Relaxed structures from a DFT study of Hf on Ga's site in GaP (F-43m)

They can include metastable forms, forms that only their symmetry keeps from distorting, and reference structures, such as a clean host or a free molecule. Many lattices were held, and may come from another functional. Learned potentials proposed many of the starting structures, and made any amorphous part.

A supercell with the defect (107 Ga, 1 Hf and 108 P atoms, charge +1), relaxed in r2SCAN:
216
Lattice="0 0 16.3558 0 16.3559 0 -16.3559 0 0" pbc="T T T"
Ga -10.892 0 0
Ga -5.464 0 0
Ga -8.178 2.729 0
Ga -2.769 2.769 0.022
Ga -5.464 5.464 0.004
Ga 0 5.464 0
Ga -13.627 8.178 0
Ga -8.178 8.177 0
Ga -2.729 8.178 0
Ga -10.891 10.891 0.004
Ga 0 10.892 0
Ga -13.585 13.586 0.021
Ga -8.178 13.627 0
Hf -16.35 16.35 0.006
P -14.921 1.438 1.435
P -9.538 1.364 1.364
P -4.103 1.367 1.365
P -12.248 4.108 1.369
P -6.819 4.092 1.364
P -1.367 4.103 1.365
P -14.992 6.818 1.364
P -9.537 6.819 1.366
P -4.092 6.819 1.364
P -12.264 9.537 1.364
P -6.819 9.536 1.366
P -1.364 9.538 1.364
P -4.108 12.248 1.368
P -14.99 12.254 1.366
P -9.537 12.264 1.364
P -1.438 14.921 1.435
P -12.254 14.99 1.366
P -6.818 14.992 1.364
Ga -8.178 0 2.729
Ga -10.896 2.727 2.727
Ga -5.463 2.734 2.734
Ga -13.629 5.46 2.727
Ga -8.179 5.454 2.729
Ga -2.734 5.463 2.734
Ga -10.902 8.177 2.729
Ga -5.454 8.179 2.729
Ga 0 8.178 2.729
Ga -13.622 10.894 2.734
Ga -8.177 10.901 2.729
Ga -2.727 10.896 2.727
Ga -10.894 13.622 2.734
Ga -5.46 13.628 2.727
Ga -2.771 0.024 2.77
Ga -0.024 2.771 2.77
Ga -16.334 13.586 2.77
Ga -13.586 16.334 2.77
P -12.248 1.368 4.108
P -6.818 1.364 4.092
P -1.366 1.366 4.103
P -14.987 4.108 4.108
P -9.54 4.091 4.091
P -4.091 4.091 4.091
P -12.265 6.816 4.091
P -6.815 6.816 4.09
P -1.364 6.818 4.092
P -14.992 9.538 4.092
P -9.54 9.54 4.09
P -4.091 9.54 4.091
P -1.368 12.248 4.108
P -12.265 12.265 4.091
P -6.816 12.265 4.091
P -14.99 14.99 4.102
P -9.537 14.992 4.092
P -4.108 14.987 4.107
Ga -5.464 0.004 5.464
Ga 0 0 5.464
Ga -13.628 2.727 5.46
Ga -8.179 2.728 5.454
Ga -2.734 2.734 5.462
Ga -10.903 5.453 5.453
Ga -5.454 5.454 5.454
Ga -0.004 5.464 5.464
Ga -13.627 8.177 5.454
Ga -8.178 8.178 5.454
Ga -2.728 8.179 5.454
Ga -16.352 10.891 5.465
Ga -10.901 10.901 5.454
Ga -5.453 10.903 5.453
Ga -13.622 13.622 5.462
Ga -8.177 13.627 5.454
Ga -2.727 13.629 5.46
Ga -10.891 16.351 5.465
P -14.992 1.364 6.818
P -9.536 1.365 6.819
P -4.092 1.364 6.818
P -12.265 4.091 6.816
P -6.816 4.091 6.815
P -1.364 4.092 6.818
P -14.99 6.819 6.819
P -9.541 6.815 6.815
P -4.091 6.816 6.815
P -12.265 9.54 6.815
P -6.815 9.541 6.815
P -1.365 9.536 6.819
P -14.992 12.264 6.818
P -9.54 12.265 6.815
P -4.091 12.265 6.816
P -12.264 14.992 6.818
P -6.819 14.99 6.819
P -1.364 14.992 6.818
Ga -13.627 0 8.178
Ga -8.178 0 8.178
Ga -2.729 0 8.178
Ga -10.902 2.728 8.177
Ga -5.455 2.729 8.179
Ga 0 2.729 8.178
Ga -13.627 5.454 8.177
Ga -8.178 5.454 8.178
Ga -2.729 5.455 8.179
Ga -10.902 8.178 8.178
Ga -5.454 8.178 8.178
Ga 0 8.178 8.178
Ga -13.627 10.902 8.179
Ga -8.178 10.902 8.178
Ga -2.728 10.901 8.177
Ga -10.902 13.627 8.179
Ga -5.454 13.627 8.177
Ga 0 13.627 8.178
P -12.264 1.364 9.537
P -6.819 1.365 9.537
P -1.364 1.364 9.538
P -14.992 4.092 9.537
P -9.54 4.091 9.54
P -4.091 4.091 9.54
P -12.265 6.816 9.54
P -6.815 6.815 9.54
P -1.365 6.819 9.537
P -14.99 9.537 9.536
P -9.541 9.541 9.541
P -4.091 9.54 9.54
P -12.265 12.265 9.54
P -6.816 12.265 9.54
P -1.364 12.264 9.537
P -14.992 14.992 9.538
P -9.537 14.99 9.537
P -4.092 14.992 9.537
Ga -10.892 0.004 10.892
Ga 0 0 10.892
Ga -13.622 2.734 10.893
Ga -8.177 2.729 10.901
Ga -2.728 2.727 10.896
Ga -16.352 5.464 10.892
Ga -10.901 5.454 10.901
Ga -5.453 5.453 10.903
Ga -13.627 8.179 10.901
Ga -8.178 8.178 10.902
Ga -2.729 8.177 10.901
Ga -10.903 10.903 10.903
Ga -5.454 10.901 10.901
Ga -0.004 10.892 10.892
Ga -13.629 13.628 10.896
Ga -8.179 13.627 10.901
Ga -2.734 13.622 10.893
Ga -5.464 16.352 10.892
P -4.107 1.369 12.249
P -1.369 4.107 12.249
P -14.987 12.248 12.248
P -12.248 14.987 12.248
P -14.991 1.367 12.253
P -9.538 1.364 12.263
P -12.265 4.091 12.265
P -6.816 4.091 12.265
P -14.992 6.819 12.263
P -9.54 6.816 12.265
P -4.091 6.816 12.265
P -12.265 9.54 12.265
P -6.816 9.54 12.265
P -1.364 9.538 12.263
P -9.54 12.265 12.265
P -4.091 12.265 12.265
P -6.819 14.992 12.264
P -1.367 14.991 12.253
Ga -13.586 0.024 13.585
Ga -8.178 0 13.627
Ga -10.894 2.734 13.622
Ga -5.46 2.728 13.628
Ga -16.335 2.769 13.587
Ga -13.622 5.463 13.622
Ga -8.177 5.454 13.627
Ga -2.728 5.46 13.628
Ga -10.901 8.179 13.627
Ga -5.455 8.177 13.627
Ga 0 8.178 13.627
Ga -13.629 10.896 13.629
Ga -8.179 10.901 13.627
Ga -2.734 10.894 13.622
Ga -10.896 13.629 13.628
Ga -5.463 13.622 13.622
Ga -0.024 13.586 13.585
Ga -2.769 16.334 13.587
P -1.429 1.429 14.927
P -14.921 14.921 14.918
P -12.253 1.366 14.99
P -6.818 1.364 14.992
P -14.991 4.103 14.989
P -9.538 4.092 14.992
P -4.106 4.107 14.987
P -12.264 6.818 14.992
P -6.819 6.819 14.99
P -1.364 6.818 14.992
P -14.992 9.538 14.992
P -9.536 9.536 14.991
P -4.092 9.538 14.992
P -12.248 12.248 14.987
P -6.818 12.264 14.992
P -1.366 12.253 14.99
P -9.538 14.992 14.992
P -4.103 14.991 14.989
Ga -13.586 2.771 16.332
Ga -2.771 13.586 16.332
Ga -10.892 5.464 16.351
Ga -5.464 10.891 16.352
